crystal	space group	system	method	result
monoclinic Ba₂CaH₆P₄O₁₆	P2₁/c	-	r²SCAN + SOC	valence-band spin-splitting energy 0.00 meV; valence-band spin-splitting strength α_v 0.00 eV Å; spin splitting Δ_CB 0.00 meV; spin-splitting parameter α of the conduction band 0.00 eV Å
C17H16Br2N2	P21	-	r²SCAN+rVV10	mean Bader atomic volume of carbon 9.7 Å^3; mean Bader atomic volume of hydrogen 6.5 Å^3; mean Bader atomic volume of nitrogen 10.8 Å^3; mean Bader atomic volume of bromine 35.7 Å^3
La2Pd6As3	P-62m	-	r²SCAN	interband contribution to ε_2 at 0.5 eV 71; interband contribution to ε_2 at 0.75 eV 34; interband contribution to ε_2 at 1 eV 28; interband contribution to ε_2 at 1.25 eV 31; interband contribution to ε_2 at 1.5 eV 22; interband contribution to ε_2 at 2 eV 20
tetragonal AuMnTi₂	P4/mmm	-	r²SCAN	interband contribution to ε_2 at 0.5 eV 69; interband contribution to ε_2 at 0.75 eV 46; interband contribution to ε_2 at 1 eV 43; interband contribution to ε_2 at 1.25 eV 33; interband contribution to ε_2 at 1.5 eV 25; interband contribution to ε_2 at 2 eV 15
hexagonal Ta₂ScB₆	P6/mmm	-	r²SCAN	interband contribution to ε_2 at 3 eV 13; interband contribution to ε_2 at 5 eV 8.2
trigonal Sn₂Tl₂Si₂O₇	P3̄m1	-	r²SCAN	calculated bandgap 2.6 eV
orthorhombic Ga₂RuLa₃	Pnma	ruthenium-99 Mössbauer spectra	r²SCAN	isomeric shift of ruthenium referred to Ru metal -0.08 mm/s; eQV_zz(Ru) 1.08 mm/s; principal component of the electric field gradient at the ruthenium site 13.9 ×10²¹ V/m²; EFG asymmetry (Ru) 0.67
La2Au2Zn3	C2/m	-	r²SCAN	ratio of absorption cross-section to particle volume for a small sphere suspended in water at wavelengths of 400 to 700 nm 23 μm²/μm³; ratio of absorption cross-section to particle volume for a small sphere suspended in water at wavelengths of 700 to 1350 nm 4.2 μm²/μm³